DFT results

r2SCAN+rVV10 run on monoclinic In4Sb2Te9 (space group C2/m, monoclinic) (remark: doubtful: it includes the strain energy of another functional's geometry) finished: formation energy referenced to the P-3m1 phases of Sb2Te3 and In2Te3 = -20.71 meV/atom